Simulation summary

We ran HSE06 on HfGe5N4O6 (Cm) (remark: doubtful: it includes the strain energy of another functional's geometry) and found that its energy of mixing from Hf3N2O3 and Ge3N2O3 in the Cmcm structure is 75.24 meV/atom.